Calculated properties

Task: estimate the PET-OMAD-S (machine-learned potential) result for selenium-site phosphorus (P_Se) (site 3 of 3) in In6GaTe4Se3 (Cm, #8) (substitution level 1/9) (remark: doubtful).
Answer: substitution energy E_sub 0.8 eV

Q: What does PET-MAD-S 1.6 (machine-learned potential) give for iridium-site zinc (Zn_Ir) in rutile-type IrO2 (substitution level 1/8)?
A: The substitution energy E_sub is -0.4 eV.